r2SCAN with HSE06 band edges run on Ag2BiSbSe4 (Imma, no. 74), Pb(Bi) center, at the chemical potential limit most favorable to the defect finished: formation energy for EF in the middle of the band gap = -0.17 eV
r2SCAN with HSE06 band edges run on Sr3Ga2P4 (C2/c, no. 15), Nd(Sr) center, 4e site at (0, 0.1, 0.25), most favorable growth conditions for the defect finished: formation energy for EF in the middle of the band gap = 0.71 eV
r2SCAN with HSE06 band edges run on yttrium orthoscandate (Pnma, no. 62), N(O) center, 8d site (0.19, 0.57, 0.69), growth conditions most favorable to the defect finished: formation energy for EF in the middle of the band gap = 1.28 eV
r2SCAN with HSE06 band edges run on zirconium oxide sulfide (P2_13, no. 198), O(i) center, at the chemical potential limit most favorable to the defect finished: formation energy for EF in the middle of the band gap = 2.76 eV
r2SCAN with HSE06 band edges run on xenotime yttrium orthophosphate, S(O) center, at the chemical potential limit most favorable to the defect (remark: further charges may be stable) finished: formation energy for EF in the middle of the band gap = 1.91 eV
r2SCAN with HSE06 band edges run on gallium(III) arsenide, Sn(As) center, at the chemical potential limit most favorable to the defect finished: formation energy for EF in the middle of the band gap = 0.83 eV
r2SCAN with HSE06 band edges run on Y2ScInS6 (R3, no. 146), N(S) center, Wyckoff position 9b at (0.04, 0.68, 0.27), most favourable chemical potential limit for the defect (remark: further charges may be stable) finished: formation energy for EF in the middle of the band gap = 2.36 eV
r2SCAN+rVV10 with HSE06 band edges run on In2Se2S (C2/m, no. 12), H(i) center, at the chemical potential limit most favorable to the defect (remark: The perfect crystal gains by a distortion that a defect or a carrier set off in another calculation, so it is probably unstable at 0 K, and these numbers are for the undistorted form) finished: formation energy for EF in the middle of the band gap = 0.74 eV
r2SCAN+rVV10 with HSE06 band edges run on lead bromoiodide (Pnma, no. 62), V(I) center, at the chemical potential limit most favorable to the defect (remark: further charges may be stable) finished: formation energy for EF in the middle of the band gap = 0.46 eV
r2SCAN+rVV10 with HSE06 band edges run on galena (PbS) (Fm-3m), Fe on Pb's site, in the growth that favours it most finished: formation energy for EF in the middle of the band gap = 1.14 eV
r2SCAN with HSE06 band edges run on AgHg2GaS4 (I-42m, no. 121), F(S) center, at the chemical potential limit most favorable to the defect (remark: further charges may be stable) finished: formation energy for EF in the middle of the band gap = 0.42 eV
r2SCAN with HSE06 band edges run on IrPTe (Pbca, no. 61), Ge(P) center, at the chemical potential limit most favorable to the defect finished: formation energy for EF in the middle of the band gap = 0.44 eV
r2SCAN+rVV10 with HSE06 band edges run on BiIn2GaS6 (P2_1/m, no. 11), Pb(Bi) center, at the chemical potential limit most favorable to the defect (remark: further charges may be stable) finished: formation energy for EF in the middle of the band gap = 0.28 eV
r2SCAN with HSE06 band edges run on zinc carbodiimide (I-42d, no. 122), Cu(Zn) center, in equilibrium with the host's decomposition products finished: formation energy for EF in the middle of the band gap = 2.35 eV
r2SCAN with HSE06 band edges run on orthorhombic dicalcium silicide (Pnma, no. 62), V(Si) center, at the chemical potential limit most favorable to the defect (remark: further charges may be stable) finished: formation energy for EF in the middle of the band gap = 0.60 eV
r2SCAN+rVV10 with HSE06 band edges run on ordered MgTe0.5Se0.5 (I-42d, no. 122), Li(Mg) center, at the chemical potential limit most favorable to the defect finished: formation energy for EF in the middle of the band gap = 0.41 eV